{"compound": "gaseous GaBr3(CO)", "system": "name: tribromo(carbonyl)gallium", "method": "binary-encounter-Bethe (BEB) theory on G0W0 levels//ωB97X-D3(BJ)", "remark": "not checked against measurements", "electron energy at the peak of the ionization cross section [eV]": 68}
{"compound": "B1 MgO", "system": "N–Li defect pair (NO–LiMg), charge 0, spin 1, about C2v symmetry, nucleus: O with 6 Mg at 2.09 to 2.13 Å, 2.96 Å from the atom with the most spin, mean of 4 alike", "method": "PBEsol on HSE06 geometries", "remark": "the sign means little, as η is near 1", "quadrupole coupling eQVzz/h of ¹⁷O [MHz]": -0.58}
{"compound": "unsupported 6-cation-layer (111) slab cleaved from ferroelectric o-HfO2 (Pca21)", "system": "polar axis c, with 1 × (OH⁻ added on the positive face and H⁺ added on the negative face), doped with 2 Al for Hf and 1 O vacancy per 45 Å² cell, dopants in the outermost cation layer at the polarization's positive face", "method": "r2SCAN+rVV10", "remark": "not checked against measurements; includes a lasting rearrangement of the host", "solution energy (taking up corundum and giving off monoclinic HfO2) [eV per Al]": 0.482}
{"compound": "one Cr atom adsorbed on 2% biaxially tensile-strained free-standing pristine monolayer h-BN", "method": "rev-vdW-DF2 on r2SCAN+rVV10 geometries", "remark": "not checked against measurements; assumes that the spin changes freely", "barrier to pass through the sheet from where it lands [eV]": 5.33}
{"compound": "reaction SiH3N(CH3)2* → N(CH3)2* + SiH3* on Ni/Si-terminated NiSi(111) precovered with 1.9 dmap per nm²", "system": "1.54 nm² cell, dmap: 1-dimethylamino-2-propoxide", "method": "RPBE//rev-vdW-DF2", "remark": "an adsorbed state may be short-lived; the layer has a lower arrangement that the search missed", "activation barrier from the adsorbed reactant [eV]": 0.60}
{"compound": "NH2/NH3-terminated GaN(0001) (3:1, one ligand on every top Ga) after HCl adsorption at 7.6 nm⁻²", "system": "reaction HCl(g) → HCl(surface, split or whole), 1.05 nm² cell", "method": "RPBE//r2SCAN+rVV10", "remark": "not checked against measurements; a rebuilt layer, which a real surface needn't reach; the polar slab has an unscreened field", "mean reaction energy (from zero up to this coverage) [eV]": -1.05, "mean reaction energy (from 5.7 per nm² up to this coverage) [eV]": -0.74}
{"compound": "siloxane-terminated bare α-quartz SiO2(0001)", "system": "one impact of a neutral 50 eV Ar atom, incident along the normal, on a line that passes 1.66 Å from O at the top and 1.59 Å from O 0.2 Å below the top, slab at 0 K, depths below the host's highest atom, negative above it", "method": "r2SCAN molecular dynamics", "remark": "the total energy wasn't well conserved; one trajectory, not a mean", "gain in potential energy (at 28.4 fs) [eV]": 7.14, "gain in potential energy (at 33.5 fs) [eV]": 8.79, "gain in potential energy (at 44.2 fs) [eV]": 20.54, "gain in potential energy (at 51.6 fs) [eV]": 20.06, "gain in potential energy (at 177.1 fs) [eV]": 21.37, "gain in potential energy (at 382.2 fs) [eV]": 11.67}
{"compound": "gas-phase ligand exchange PtH2(MeCp)(CH3) + BH3 → PtH3(MeCp) + BH2CH3", "method": "ωB97X-D3(BJ)", "reaction entropy at 298 K and 1 bar [J/(mol K)]": 25.9, "zero-point contribution to the reaction enthalpy [kJ/mol]": 1.3}